First-principles data

When an O atom (bonded to 1 In, 1 Ga and 1 Zn; 3.98 Å from the defect) at interstitial H (charge +1; as a hydroxyl; nearest metals In at 2.6 Å, In at 2.7 Å, Ga at 3.0 Å, Ga at 3.1 Å and Zn at 3.1 Å) in low-density amorphous InGaZnO4 (5.24 g/cm³) is calculated with r²SCAN (remark: not checked against measurements; a learned potential made the glass; without the cell's charged background, about 0.2 eV higher per unit of positive charge; with the core hole its sign may differ), the initial-state oxygen 1s core-electron binding energy minus its mean value in the film without defects is -0.15 eV and the initial-state chemical shift of the O 1s XPS binding energy from the same atom's defect-free value is -0.10 eV.